First-principles data

| crystal | space group | case | theory | remark | result | experiment |
|---|---|---|---|---|---|---|
| FeB-type TiSi (001) | Pnma, No. 62 | 5.0 Å slab | PBEsol | - | electronic DOS in a window of about ±0.2 eV centered on the Fermi energy 1.230 states/eV per atom | - |
| ScTaO4 | I-4m2 | - | PBEsol | - | enthalpy of formation -3.27 eV/atom | - |
| BiSbAs2O10 | P-1 | neutral Sb-on-As antisite, 28-atom cell, from the pure elements | PBE | - | formation enthalpy 0.42 eV | - |
| InGaNAs | - | (11-20) film, about 7 Å thick (on the ordered crystal's own axes), with Sb for the outermost As | LDA | - | E_vac − E_VBM 4.56 eV | - |
| Ti3Ta2Ru5 | P2/m, No. 10 | - | r2SCAN | - | density ρ 11.21 g/cm3; avg. NN distance rNN 2.675 angstrom; a-axis lattice constant 6.942 angstrom; unit-cell edge length b 3.108 angstrom; unit-cell parameter c 6.944 angstrom; lattice angle β of the conventional cell 90.07 ° | - |
| GeO | P4/nmm, No. 129 | - | LDA | - | elastic stiffness coefficient c11 138.9 GPa; elastic stiffness coefficient c12 144.5 GPa; elastic stiffness coefficient c13 15.21 GPa; elastic stiffness coefficient c33 65.92 GPa; elastic stiffness coefficient c44 32.94 GPa | - |
| NaSbSSe | R3m | (11-20) surface, 8.1 Å film | HSE06@PBE | - | E_vac − E_VBM 4.90 eV | - |
| sodalite-type MgO (001) | - | 6.6 Å slab | PBE | - | electron affinity 3.85 eV | MgO (Fm-3m): electron affinity 1 eV |
| ZrN | - | (10-10) surface slab, around 8 angstroms thick, outermost zirconium swapped out for hafnium | PBEsol | - | electronic DOS in a window of about ±0.2 eV centered on the Fermi energy 0.387 states/eV per atom | - |
| Ag3TaS2Te2 | Cmm2, No. 35 | - | LDA | - | conduction-band effective mass 0.98 m₀ | - |
| face-centered cubic Ti (110) | - | 14.3 Å slab | r2SCAN | - | electronic DOS in a window of about ±0.2 eV centered on the Fermi energy 1.362 states/eV per atom | - |
| 15R-SiC | R3m, No. 160 | N_C defect (site 4 of 5), 1/20 substitution | PBE | doubtful: it includes the strain energy of another functional's geometry | substitutional energy -0.06 eV | - |